First-principles data

the β-Ga2O3 (010) facet (fluorinated, rearranged, F in terminal and bridging positions) after an areal HF uptake of 5.8 nm⁻² (cell area 1.37 nm²) was studied in r2SCAN+rVV10 (remark: a rebuilt layer, which a real surface needn't reach), where its ⟨q_Bader⟩, added F, CN_Ga = 2 equals -0.76 e and its mean F-Ga bond length for added fluorine bonded to 2 Ga equals 1.926 angstrom.